{"compound": "cubic Sb", "space_group": "Im-3m", "method": "rVV10", "DOS near E_F (about ±0.2 eV) [states/eV per atom]": 0.674, "mean Fermi velocity ⟨v_F⟩ [10⁵ m/s]": 13.25, "Hill shear modulus [GPa]": 14.93, "VRH-averaged elastic modulus E [GPa]": 41.00, "VRH Poisson's ratio": 0.373, "speed of sound (longitudinal, polycrystalline) [km/s]": 3.221, "lab value": "Sb (A7, R-3m): shear modulus = 20.7 GPa; Sb (R-3m): Young's modulus = 77.9 GPa (as-cast), longitudinal speed of sound = 3.14 km/s (298 K); Sb (rhombohedral, R-3m): Poisson's ratio = 0.33 (polycrystal, derived from measured elastic moduli)"}
{"compound": "tetragonal CuGeO2", "space_group": "P4/nmm", "system": "pressurized to 7.5 GPa", "method": "r2SCAN", "DOS near E_F (about ±0.2 eV) [states/eV per atom]": 0.287}
{"compound": "tetragonal Mo4N3", "space_group": "I4/mmm", "system": "pressurized to 4 GPa", "method": "SCAN", "DOS near E_F (about ±0.2 eV) [states/eV per atom]": 0.886}
{"compound": "Ru2Co5Ni", "space_group": "P4/mmm", "method": "r2SCAN", "DOS near E_F (about ±0.2 eV) [states/eV per atom]": 1.073, "spin polarization around the Fermi energy [%]": -33.38, "maximum site-projected spin moment [μ_B]": 1.910}
{"compound": "PdNiGeSi", "space_group": "Pmc21", "system": "-2.4% uniaxial strain along [100]", "method": "PBE", "DOS near E_F (about ±0.2 eV) [states/eV per atom]": 0.262}
{"compound": "orthorhombic FeCoPtNi", "space_group": "Pmmm", "system": "pressurized to 3 GPa", "method": "WC", "DOS near E_F (about ±0.2 eV) [states/eV per atom]": 0.701, "spin polarization around the Fermi energy [%]": -49.04, "maximum site-projected spin moment [μ_B]": 2.832}
{"compound": "rhombohedral MgSnAs2", "space_group": "R3m", "system": "+3% uniaxial deformation along [0001], cell otherwise fixed", "method": "PBEsol", "remark": "doubtful", "DOS near E_F (about ±0.2 eV) [states/eV per atom]": 0.086}
{"compound": "BaPd2As2", "space_group": "C2/m", "method": "RPBE", "DOS near E_F (about ±0.2 eV) [states/eV per atom]": 0.482}
{"compound": "YRu3Si2", "space_group": "P6/mmm", "system": "-1% biaxial strain in the (0001) plane", "method": "PBE", "remark": "doubtful: the k-mesh, or the interpolation on it, may be too coarse", "DOS near E_F (about ±0.2 eV) [states/eV per atom]": 0.953}
{"compound": "trigonal CuInO2", "space_group": "P3m1", "system": "keeping the CuGaO2 lattice", "method": "PBE", "DOS near E_F (about ±0.2 eV) [states/eV per atom]": 0.437, "mean Fermi velocity ⟨v_F⟩ [10⁵ m/s]": 1.957}
{"compound": "B2 ScRu", "space_group": "Pm-3m", "system": "-1.5% biaxial strain in the (001) plane", "method": "PBEsol", "DOS near E_F (about ±0.2 eV) [states/eV per atom]": 0.890, "mean Fermi velocity ⟨v_F⟩ [10⁵ m/s]": 5.252, "strain-induced change in total energy [meV per atom]": 6.570, "average in-plane stress (tensile positive) [GPa]": -4.445}
{"compound": "rock-salt InP", "method": "PBE", "DOS near E_F (about ±0.2 eV) [states/eV per atom]": 0.553, "orientationally averaged unscreened plasma frequency [eV]": 6.400, "ρ_0λ averaged over transport directions [10⁻¹⁶ Ω m²]": 10.01}
{"compound": "tetragonal MoGeSi", "space_group": "P4/mmm", "system": "-0.75% equibiaxial strain in (001)", "method": "PBEsol", "DOS near E_F (about ±0.2 eV) [states/eV per atom]": 0.156, "strain-induced change in total energy [meV per atom]": 2.503, "average in-plane stress (tensile positive) [GPa]": -3.518}
{"compound": "hexagonal AuInO2", "space_group": "P63/mmc", "system": "-2.4% uniaxial deformation along [11-20]", "method": "LDA", "remark": "doubtful", "DOS near E_F (about ±0.2 eV) [states/eV per atom]": 0.067}
{"compound": "orthorhombic MgY2NiLi", "space_group": "Cmmm", "method": "PBEsol", "DOS near E_F (about ±0.2 eV) [states/eV per atom]": 0.678}
{"compound": "Ir4Cd", "space_group": "R-3m", "system": "-1.5% biaxial strain in the (0001) plane", "method": "PBEsol", "DOS near E_F (about ±0.2 eV) [states/eV per atom]": 0.889, "strain-induced change in total energy [meV per atom]": 14.43, "average in-plane stress (tensile positive) [GPa]": -10.63}